Computed values

## Ni4Ir3 (space group I4/mmm, No. 139), platinum-on-iridium substitution (Pt_Ir) (next to 8 Ir and 4 Ni), 1 in 15
HSEsol results
density of states within about 0.4 eV of the Fermi level: 0.760 states/eV per atom

## InPd3Ba2 (space group R-3m, No. 166), neutral palladium-on-indium antisite defect (Pd_In), 24-atom cell
WC results
density of states within about 0.4 eV of the Fermi level: 0.438 states/eV per atom